Compound, Space group, System, Theory, Remark, Result, observed
K3HCl2, No. 164, uniaxial strain ∥ [11-20]: +1.5%, PET-OMat-S (machine-learned potential), -, cell volume per atom 29.9 Å³ per atom, -
MnTlAl2, No. 139, -, DFT-PBEsol, not the ground state, cell volume per atom 16.4 Å³ per atom, -
MgSnO3 (magnesium metastannate), No. 63, -, DFT-PBEsol, -, theoretical VBM–CBM gap 1.95 eV, "MgSnO3 (phase not stated): optical gap 3.38 eV (film, direct allowed, spray-deposited from 1:1 Mg:Sn solution, annealed at 500 C, Tauc plot)"
Ba3SrH6Br2, No. 8, -, DFT (r2SCAN), -, avg. distance from Ba to its 7 NNs 2.743 Å; avg. distance from Sr to its 7 NNs 2.665 Å, -
In3GaSe3S, No. 160, -, rVV10, -, lowest optical phonon frequency at Γ (imaginary shown as negative) 18.91 cm-1, -
VCoSi, No. 216, (001)-plane biaxial strain: +0.8%, DFT (r2SCAN), -, "lowest optical phonon frequency at Γ (imaginary shown as negative) 300.8 cm-1; average lattice thermal conductivity at 300 K 56.62 W/(m K); κ_lat ⊥ c at 300 K 55.70 W/(m K); lattice thermal conductivity κ_L along c at 300 K 58.45 W/(m K); κ_l,avg (300 K, no isotope scattering) 57.49 W/(m K)", -
Al5Sb2As3, No. 8, -, HISS, -, theoretical VBM–CBM gap 1.82 eV, -
ScGaCO, No. 166, -, DFT (r2SCAN), without LO-TO splitting, highest phonon wavenumber at q = 0 (without LO–TO splitting) 663 cm-1, -